Computed values

| Compound | Symmetry | System | Functional | E_vac − E_VBM [eV] |
|---|---|---|---|---|
| RaAgPoF | P4/nmm | (100) face, film thickness 4.7 Å | r²SCAN | 3.75 |
| AsSBr | P21/m | sheet, 1 layer | rVV10 | 6.47 |
| Tl2ZrF6 | P-3m1 | (10-10) face, film thickness 21.0 Å | r²SCAN | 7.40 |
| VCdI4 | C2/m | sheet, 2 monolayers | HSE12s | 6.62 |
| Ga2AsSb | Pmn21 | (010) surface, 16.7 Å film | GGA-PBEsol | 4.63 |
| Ga2Al2N3P | R3m | (11-20) face, film thickness 8.2 Å | GGA-PBEsol | 4.63 |
| ScSCl | Pmmn | sheet, 3 monolayers | TPSS | 6.78 |
| BaMg2Bi2 | I4/mmm | (101) face, film thickness 4.4 Å | r²SCAN | 3.95 |
| BaZnP | C2/m | (110) face, film thickness 11.7 Å | r²SCAN | 2.67 |
| HgZn2S3 | R3m | (11-20) face, film thickness 5.8 Å | GGA-PBEsol | 6.02 |
| CsTl2NbTe4 | I-42m | (001) face, film thickness 18.0 Å | DFT-LDA | 5.51 |
| HfS2Cl2 | C2/m | sheet, 1L nanosheet | rev-vdW-DF2 | 6.35 |
| In2AlN3 | I-4m2 | (100) face, film thickness 5.1 Å | r²SCAN | 5.15 |
| Mg2Nb2O7 | C2/m | (010) surface, 8.7 Å film | r²SCAN | 7.38 |
| ScNbCo2Sb2 | Pmn21 | (100) surface, 10.5 Å film | SOGGA | 4.08 |
| thallium gallium selenide | I4/mcm | (100) face, film thickness 11.9 Å | MS1 | 5.88 |